{"formula": "CsCl-type AgLu", "xc": "DFT-PBE", "density of states N(E) averaged over approximately EF ± 0.4 eV [states/eV per atom]": 0.602}
{"formula": "PbSi2Ge3", "sg": "Imm2", "case": "As replacing Ge (next to 2 Pb and 2 Si), 16.7% As", "xc": "DFT-PBE", "density of states N(E) averaged over approximately EF ± 0.4 eV [states/eV per atom]": 0.250}
{"formula": "Zr3CN2", "sg": "P-1", "case": "S replacing N (site 1 of 3), 1 in 8", "xc": "DFT (LDA)", "density of states N(E) averaged over approximately EF ± 0.4 eV [states/eV per atom]": 0.291}
{"formula": "PbTaScGe3", "sg": "C2", "xc": "DFT-r2SCAN", "density of states N(E) averaged over approximately EF ± 0.4 eV [states/eV per atom]": 0.388}
{"formula": "HfTi2CN2", "sg": "P3m1", "case": "neutral interstitial B, 24-atom cell", "xc": "DFT-r2SCAN", "density of states N(E) averaged over approximately EF ± 0.4 eV [states/eV per atom]": 0.327}
{"formula": "ReMo3S8", "sg": "Pmm2", "case": "neutral vacancy on the S sublattice (site 3 of 4), 24-atom cell", "xc": "GFN1-xTB (tight binding)", "remark": "doubtful: it relaxed to a cell whose proportions differ from the given one's by over 8%", "density of states N(E) averaged over approximately EF ± 0.4 eV [states/eV per atom]": 0.281}
{"formula": "ordered Ga0.5Al0.5", "sg": "Pm", "case": "Zn replacing Al (next to 8 Al and 4 Ga), 1 in 16", "xc": "DFT-r2SCAN", "remark": "doubtful", "density of states N(E) averaged over approximately EF ± 0.4 eV [states/eV per atom]": 0.321}
{"formula": "niobium monoxide", "sg": "Pm-3m", "case": "Bi replacing Nb, 1 in 12", "xc": "DFT-PBEsol", "density of states N(E) averaged over approximately EF ± 0.4 eV [states/eV per atom]": 0.393}